Simulation summary

SnGeS2 (space group P21/m) was studied in r²SCAN+rVV10, where its mean atomic volume equals 22.9 Å^3/atom.
Within r²SCAN+rVV10, orthorhombic Sc₂Se₂Te (space group Immm, No. 71) is found to have a magnetization M of 0.00 μB/atom.
rhombohedral Ba₄N₃Y (space group R3̄m, No. 166) was studied in r2SCAN, where its mean atomic volume equals 28.4 Å^3/atom.
Within HSEsol, monoclinic Al₂O₅Sn (space group Cm, No. 8) is found to have a calculated E_g^dir of 5.19 eV, a calculated SOC-corrected band gap of 4.93 eV, a mass per unit volume of 4.39 g/cm³ and an energy above the lowest-energy combination of other phases of 113 meV/atom.
rhombohedral ordered Hf₀.₅Zr₀.₅N (space group R3̄m, No. 166) (spin-orbit: if heavy) was studied in Eliashberg theory (on r²SCAN's linear response, with PBEsol's spin-orbit correction), where its clean-limit coherence length (r2SCAN, with any SOC correction) equals 52 nm, its relative width of the superconducting gap distribution on the Fermi surface in r2SCAN, with any spin-orbit coupling correction equals 47 % and its product λ⟨ω²⟩ of EPC constant and mean square phonon frequency in r2SCAN, with any SOC correction equals 1164 meV².
cubic N₂RbW (space group Fd3̄m, No. 227) was studied in r2SCAN, where its shear modulus G equals 17 GPa and its modulus of elasticity in tension equals 48 GPa.
rhombohedral As₂CaGa₂Si₂ (space group R3̄m, No. 166) was studied in DD-RSH-CAM with spin-orbit coupling, where its calculated energy by which the lowest direct gap exceeds the band gap with the DD-RSH-CAM functional equals 0.50 eV.
Within r²SCAN with the gap of HSE06, with independent particles, tetragonal AgGa₂P₅ (space group I4̄2m, No. 121) is found to have a maximum principal index of refraction at λ = 1550 nm of 3.47.
Within r²SCAN+rVV10, the (103) surface plane of orthorhombic F₆NbO₂ (space group Immm, No. 71) is found to have an ionization energy of 10.22 eV.
Al5SbTe2 (space group I-42m) was studied in HSE06, where its calculated E_g^dir equals 1.17 eV.
Within r²SCAN's bands fitted to HSE06's (with spin-orbit coupling), tetragonal GaO₆SbSn (space group P4₂nm, No. 102) (temperature: 300, bands: hse06, carriers: electrons, doping: 19) is found to have an input bandgap (HSE06+SOC) of 3.04 eV.
Within r2SCAN, monoclinic Cd₂Cs₂Ga₂KRb₂Se₈Tl (space group P2₁, No. 4) is found to have a calculated energy gap of 2.56 eV.
Within DD-r²SCANH with spin-orbit coupling, tetragonal In₂P₄SnZn (space group I4̄2m, No. 121) is found to have a calculated energy gap of 1.52 eV.
monoclinic ordered CdSe₁.₅S₀.₅ (space group P2₁, No. 4) was studied in HSE06, where its calculated energy gap equals 1.60 eV.
Within r²SCAN+rVV10, TiCuGe (space group Pnma) is found to have an enthalpy of formation of -0.48 eV atom⁻¹.
Tl2SrO2 (space group P-3m1) was studied in r2SCAN, where its enthalpy of formation equals -1.62 eV atom⁻¹.